[r2SCAN] ZrInSn [Cmcm]: mean atomic volume = 22.7 Å3/atom
[r2SCAN] Sc4AgCu intermetallic [No. 123], (1 1 0) surface plane, 4.6-Å-thick slab (remark: doubtful): magnetic moment per atom = 0.00 μ_B/atom
[PBEsol] Ru2Al3 intermetallic [No. 139]: near-Fermi-level density of states (DOS, window half-width ≈ 0.4 eV) = 0.348 states/eV per atom
[LDA+U] TmPtSb [F-43m]: magnetic moment per atom = 0.57 μ_B/atom
[PBEsol] RhPt8Al2 intermetallic [No. 12], (0 0 1) surface plane, 11.8-Å-thick slab: E_surf = 2.05 J/m²
[r2SCAN] La2Sc2In2O [I4/mmm], neutral H interstitial, 35-atom cell, from the pure elements: defect formation energy = -0.80 eV
[PET-MAD-S 1.6 (machine-learned potential)] scandium titanium nitride ScTi2N2 [No. 71]: mean atomic volume = 12.2 Å3/atom
[HSE06] barium vanadium nitride Ba2VN3 [No. 63], carbon dopant on a nitrogen site (6-fold site), 1 out of 18: theoretical largest spacing between adjacent energy levels near the Fermi level = 1.385 eV, theoretical electronic gap between occupied and empty levels = 1.385 eV, net μ_spin per cell = 1 μ_B, maximum atom-resolved spin moment = 0.387 μ_B
[rev-vdW-DF2] palladium(II) selenide (PdSe), (11-20) slab, approx. thickness 11 Å, Te instead of the outermost Se: work function = 4.96 eV
[LAK] CuGaSi2O6 [No. 146]: CBM effective mass = 0.38 m₀
[PBEsol] TlGeSbBr6(11-20) [No. 149], 14.3-Å-thick slab: E_vac − E_CBM = 4.01 eV
[optB88-vdW] Sn2Ge3Si7 [No. 8], gallium dopant on a germanium site (next to 2 Ge and 2 Si), 1 out of 9 (remark: doubtful: it includes the strain energy of another functional's geometry): ΔE_sub = 0.21 eV
[WC] LaZn2Ga intermetallic [No. 51]: near-Fermi-level density of states (DOS, window half-width ≈ 0.4 eV) = 0.458 states/eV per atom
[r2SCAN] Li2NiO6I [No. 146], neutral antisite lithium on the iodine sublattice, simulation box of 40 atoms (remark: doubtful): near-Fermi-level density of states (DOS, window half-width ≈ 0.4 eV) = 0.158 states/eV per atom, spin polarization near the Fermi level = 2.07 %, net μ_spin per cell = 9.913 μ_B, maximum atom-resolved spin moment = 1.131 μ_B
[r2SCAN+rVV10] Zr6O11 [Pmm2], Nb substituting for Zr (site 3 of 6), 16.7% Nb: net μ_spin per cell = 1 μ_B, maximum atom-resolved spin moment = 0.626 μ_B
[rVV10] Hf2Zr2SnS10 [C2/m], sheet, 1 layer: E_vac − E_CBM = 5.67 eV
[optB88-vdW] V3Mo5N8 [P2/m], neutral Mo vacancy (site 1 of 4), 32-atom cell: near-Fermi-level density of states (DOS, window half-width ≈ 0.4 eV) = 0.434 states/eV per atom
[r2SCAN] tungsten nickel phosphide WNiP [No. 189]: near-Fermi-level density of states (DOS, window half-width ≈ 0.4 eV) = 0.558 states/eV per atom
[HSE06] NiSn6Bi intermetallic [No. 12], (1 1 0) surface plane, 17.1-Å-thick slab: work function = 4.22 eV
[r2SCAN+SOC] MgYAu2 intermetallic [No. 225], indium dopant on a magnesium site, 1 out of 8: near-Fermi-level density of states (DOS, window half-width ≈ 0.4 eV) = 0.454 states/eV per atom
[TASK] platinum palladium nickel silicide PtPdNi2Si2 [No. 99], neutral antisite palladium on the silicon sublattice (next to 4 Ni, 4 Pd and 1 Pt), simulation box of 24 atoms: near-Fermi-level density of states (DOS, window half-width ≈ 0.4 eV) = 0.446 states/eV per atom
[r2SCAN+rVV10] SrLa5Au6 [C2/m]: near-Fermi-level density of states (DOS, window half-width ≈ 0.4 eV) = 0.752 states/eV per atom
[r2SCAN] barium hafnium phosphide BaHfP2 [No. 166], (11-20) surface plane, 7.8-Å-thick slab: E_vac − E_CBM = 2.85 eV
[AK13] Cs2Ba3Cu2Sb2S10 [No. 2], germanium dopant on an antimony site, 1 out of 4: net μ_spin per cell = 0.995 μ_B, maximum atom-resolved spin moment = 0.138 μ_B
[r2SCAN] Rb2Cd2OSe2 [No. 12], antimony dopant on a selenium site, 1 out of 8: ΔE_sub = 2.61 eV
[HSE06] Sb2Ga2O4SeS [No. 107]: heat of formation = -1.15 eV per atom
[HSE06] sodium radium iridium hydride NaRaIrH6 [No. 216], (1 1 0) surface plane, 11.2-Å-thick slab: ionization energy = 5.28 eV
[PBEsol+U] KLiCrO4 [I-4], (100) surface, 13.8 Å film: theoretical E_g = 3.25 eV
[HSE06] double perovskite Ca2AlTaO6, nitrogen dopant on an oxygen site (site 1 of 3), 1 out of 24: theoretical largest spacing between adjacent energy levels near the Fermi level = 2.712 eV, theoretical electronic gap between occupied and empty levels = 2.257 eV, net μ_spin per cell = 1 μ_B, maximum atom-resolved spin moment = 0.650 μ_B
[r2SCAN] titanium dibromide (TiBr2), vanadium dopant on a titanium site in a sheet, with 12.5% vanadium: net μ_spin per cell = 1 μ_B, maximum atom-resolved spin moment = 1.820 μ_B
[r2SCAN+SOC] PuCl3 [P63/m], neutral He interstitial, 24-atom cell: maximum atom-resolved spin moment = 4.832 μ_B, maximum magnitude of the site-projected orbital moment = 1.874 μ_B
[r2SCAN+D3(BJ)] HfVSe4 [P21/m], sheet, 1 layer: cleaving energy = 0.39 J/m²